Calculated properties

Calculations on rhombohedral NaTbSe2 in R-3m with DFT (PBEsol) yield a magnetic moment of 1.50 μ_B/atom.